crystal, symmetry, case, method, result
CaAu5Ga2 intermetallic, "Immm, #71", -, r2SCAN, shortest Au–Ga bond length 2.48 Å; shortest Ca–Au bond length 3.27 Å
Fe10OF19, P1, -, r2SCAN+U, energy offset ΔE to the next same-spin valence band 0.14 eV; depth of the opposite-spin valence-band top below the VBM 0.00 eV
Cu3O2(PO4), "Cmc2_1, #36", -, HSE06, theoretical Eg (direct) 2.66 eV
FePdSbO6, P-31c, -, r2SCAN+U, EFG Vzz (Fe) -0.45 ×10²¹ V/m²; Fe quadrupolar asymmetry parameter ηQ 0.00; EFG Vzz (Sb) 5.36 ×10²¹ V/m²; Sb quadrupolar asymmetry parameter ηQ 0.00; Sb quadrupolar coupling magnitude 70.3 MHz; highest pure quadrupole resonance frequency of antimony 21.1 MHz
HfTeSe, "C2/m, #12", -, r2SCAN+rVV10, stiffness matrix element C46 -12.3 GPa
CaPdCuP2, I-4m2, -, r2SCAN, "plasma frequency 4.53 eV; root-mean-square Fermi velocity 7.86 ×10⁵ m/s; bulk resistivity × electron mean free path 18.8 ×10⁻¹⁶ Ω m²; lowest free-carrier plasma energy 4.45 eV; ωp,max 4.70 eV; resistivity–mean free path product along the best axis 17.8 ×10⁻¹⁶ Ω m²"
palladium tin antimonide Pd8SnSb2, "C2/m, #12", Sn-119 Mossbauer data, r2SCAN, Sn isomer shift relative to CaSnO3 or SnO2 1.53 mm/s; Sn Mössbauer ΔEQ 0.81 mm/s; EFG Vzz (Sn) -9.55 ×10²¹ V/m²; Sn quadrupolar asymmetry parameter ηQ 0.34
Ca2InO3F, "P4/nmm, #129", -, r2SCAN, atomic volume 15 Å3/atom
potassium calcium cerium oxide K2CaCeO4, "P2/m, #10", -, r2SCAN, number of electrons in occupied 2p states per O atom 5.0; occupied O 2p band centre relative to the VBM -1.20 eV
HfIr4Al3, P4/mmm, -, r2SCAN, atomic volume 15 Å3/atom
copper palladium oxide CuPdO3, "Cmmm, #65", -, r2SCAN, shortest Cu–O bond length 1.85 Å; shortest Pd–O bond length 1.99 Å
C11H10BrN3O, "P-1, #2", -, r2SCAN+rVV10, atomic volume 10 Å3/atom